| Compound | Method | Distance from Te to Zn (the 4 nearest Zn) [Å] | Stretching force constant between Te and Zn (the 4 nearest Zn) [eV/Å²] |
|---|---|---|---|
| ZnTe (zinc telluride) | hybrid DFT (HSE06) | 2.66 | 3.4 |